Computed values

amorphous InGaZnO4, O atom (bonded to 1 In, 1 Ga and 1 Zn; 3.08 Å from the defect) at an O vacancy holding one H (charge -1; as H on metal; the missing O was bonded to 2 In, 1 Ga and 1 Zn; nearest metals In at 1.6 Å, In at 2.0 Å, Zn at 2.2 Å, Ga at 3.3 Å and Ga at 3.4 Å) | r²SCAN (remark: not checked against measurements; a learned potential made the glass; metals trap two of the electrons, and in HSE06 such forms are almost never as stable as charge +1; without the cell's charged background, about 0.2 eV higher per unit of positive charge; with the core hole its sign may differ) | initial-state O 1s binding-energy shift (relative to its element's mean in the defect-free film): -0.62 eV | initial-state O 1s binding-energy shift (relative to the same atom without the defect): -0.13 eV